{"compound": "cubic Y2O3", "space_group": "Ia-3", "system": "Co on Y's site, charge -2, spin 1, on the Y site with 6 O at a mean 2.28 Å, about C1 symmetry, nucleus: Y with 6 O at 2.23 to 2.36 Å, 3.27 Å from the atom with the most spin", "method": "PBEsol on HSE06 geometries", "remark": "hardly checked against measurements for such a metal; the isotropic part lacks core polarization", "isotropic hyperfine constant a of yttrium-89 [MHz]": 2.31, "⁸⁹Y dipolar hyperfine coupling constant T (A∥ = A_iso + 2T) [MHz]": 0.21}